CrB-type vanadium monoboride (Cmcm) | PBEsol+DMFT | max. long-lived d moment (PM state): 0.088 μ_B | highest instantaneous on-site magnetic moment of the d electrons: 1.765 μ_B | m*/m_band: 1.181
TaNb (R-3m) | PBEsol+DMFT | max. long-lived d moment (PM state): 0.000 μ_B | highest instantaneous on-site magnetic moment of the d electrons: 1.724 μ_B | m*/m_band: 1.036
ScTiAu2 (P2/m), 2 + 2 superlattice | PBEsol+DMFT | max. long-lived d moment (PM state): 0.595 μ_B | highest instantaneous on-site magnetic moment of the d electrons: 1.744 μ_B | m*/m_band: 1.445
LaPdGaN (P4/nmm) | PBEsol+DMFT | max. long-lived d moment (PM state): 0.016 μ_B | highest instantaneous on-site magnetic moment of the d electrons: 0.728 μ_B | m*/m_band: 1.009
ZrNbCN (Pmma) | PBEsol+DMFT | max. long-lived d moment (PM state): 0.078 μ_B | highest instantaneous on-site magnetic moment of the d electrons: 1.645 μ_B | m*/m_band: 1.040
HfFe4Zn (F-43m) | PBEsol+DMFT | max. long-lived d moment (PM state): 0.999 μ_B | highest instantaneous on-site magnetic moment of the d electrons: 1.986 μ_B | m*/m_band: 2.436
Ti2FeRh (Fm-3m) | PBEsol+DMFT | max. long-lived d moment (PM state): 0.502 μ_B | highest instantaneous on-site magnetic moment of the d electrons: 1.783 μ_B | m*/m_band: 1.401
ZrNbAl (P4/nmm) | PBEsol+DMFT | max. long-lived d moment (PM state): 0.138 μ_B | highest instantaneous on-site magnetic moment of the d electrons: 1.745 μ_B | m*/m_band: 1.060
LiCo2Si (Fm-3m) | PBEsol+DMFT | max. long-lived d moment (PM state): 0.095 μ_B | highest instantaneous on-site magnetic moment of the d electrons: 1.333 μ_B | m*/m_band: 1.381
Ru2Co2Cu2AlGa (P4mm), 2 + 2 superlattice | PBEsol+DMFT | max. long-lived d moment (PM state): 0.594 μ_B | highest instantaneous on-site magnetic moment of the d electrons: 1.529 μ_B | m*/m_band: 1.644
IrNi4 (I4/m) | PBEsol+DMFT | max. long-lived d moment (PM state): 0.174 μ_B | highest instantaneous on-site magnetic moment of the d electrons: 1.052 μ_B | m*/m_band: 1.554
Co2AsTe2, nanosheet | PBEsol+DMFT | max. long-lived d moment (PM state): 0.096 μ_B | highest instantaneous on-site magnetic moment of the d electrons: 1.347 μ_B | m*/m_band: 1.269
FePtAuCu (I-4m2) | PBEsol+DMFT | max. long-lived d moment (PM state): 2.807 μ_B | highest instantaneous on-site magnetic moment of the d electrons: 2.932 μ_B
B2 CoFe (Pm-3m) | PBEsol+DMFT | max. long-lived d moment (PM state): 2.323 μ_B | highest instantaneous on-site magnetic moment of the d electrons: 2.622 μ_B
MnFe6Pt (Pmm2) | PBEsol+DMFT | max. long-lived d moment (PM state): 2.868 μ_B | highest instantaneous on-site magnetic moment of the d electrons: 3.220 μ_B
BaSrFeRuO6 (F-43m), 1 + 1 superlattice | PBEsol+DMFT (remark: not the ground state) | max. long-lived d moment (PM state): 4.617 μ_B | highest instantaneous on-site magnetic moment of the d electrons: 4.655 μ_B
HfMn2Co2Zn (Imm2), 1 + 1 superlattice | PBEsol+DMFT (remark: not the ground state) | max. long-lived d moment (PM state): 1.401 μ_B | highest instantaneous on-site magnetic moment of the d electrons: 2.361 μ_B | m*/m_band: 2.601
Y2Fe2In (Cmmm) | PBEsol+DMFT | max. long-lived d moment (PM state): 0.513 μ_B | highest instantaneous on-site magnetic moment of the d electrons: 1.853 μ_B | m*/m_band: 1.442
MoFe3 (Cmcm) | PBEsol+DMFT | max. long-lived d moment (PM state): 2.042 μ_B | highest instantaneous on-site magnetic moment of the d electrons: 2.489 μ_B
NbRuCoAl (F-43m) | PBEsol+DMFT | max. long-lived d moment (PM state): 0.613 μ_B | highest instantaneous on-site magnetic moment of the d electrons: 1.684 μ_B | m*/m_band: 1.823
FeNi5 (Cmmm) | PBEsol+DMFT | max. long-lived d moment (PM state): 2.525 μ_B | highest instantaneous on-site magnetic moment of the d electrons: 2.751 μ_B
CaCoAuSiGe (Imm2), 1 + 1 superlattice | PBEsol+DMFT | max. long-lived d moment (PM state): 0.678 μ_B | highest instantaneous on-site magnetic moment of the d electrons: 1.488 μ_B | m*/m_band: 2.006
NbMoIr2Co4 (Pm), 1 + 1 superlattice | PBEsol+DMFT | max. long-lived d moment (PM state): 0.333 μ_B | highest instantaneous on-site magnetic moment of the d electrons: 1.772 μ_B | m*/m_band: 1.496
Ir2Co3Ni3 (Pmn21), 2 + 2 superlattice | PBEsol+DMFT | max. long-lived d moment (PM state): 0.887 μ_B | highest instantaneous on-site magnetic moment of the d electrons: 1.664 μ_B | m*/m_band: 2.053
CrHfTaC3 (Imm2) | PBEsol+DMFT | max. long-lived d moment (PM state): 1.678 μ_B | highest instantaneous on-site magnetic moment of the d electrons: 2.421 μ_B
Ti3Mn3O (P-31m), 2 + 2 superlattice | PBEsol+DMFT | max. long-lived d moment (PM state): 3.137 μ_B | highest instantaneous on-site magnetic moment of the d electrons: 3.421 μ_B
Li2TaNbO4 (P-6m2), 1 + 1 superlattice | PBEsol+DMFT | max. long-lived d moment (PM state): 0.000 μ_B | highest instantaneous on-site magnetic moment of the d electrons: 1.511 μ_B
oP10-chromium tetraboride | PBEsol+DMFT | max. long-lived d moment (PM state): 0.069 μ_B | highest instantaneous on-site magnetic moment of the d electrons: 1.771 μ_B | m*/m_band: 1.110
B2 NiGa (Pm-3m) | PBEsol+DMFT | max. long-lived d moment (PM state): 0.039 μ_B | highest instantaneous on-site magnetic moment of the d electrons: 0.955 μ_B | m*/m_band: 1.194
FeNiAu2 (P4mm) | PBEsol+DMFT | max. long-lived d moment (PM state): 2.537 μ_B | highest instantaneous on-site magnetic moment of the d electrons: 2.741 μ_B
NiSnN2 (I-42d) | PBEsol+DMFT | max. long-lived d moment (PM state): 1.752 μ_B | highest instantaneous on-site magnetic moment of the d electrons: 1.842 μ_B
TaNbS4 (P-6m2), 1 + 1 superlattice | PBEsol+DMFT | max. long-lived d moment (PM state): 0.259 μ_B | highest instantaneous on-site magnetic moment of the d electrons: 1.691 μ_B | m*/m_band: 1.096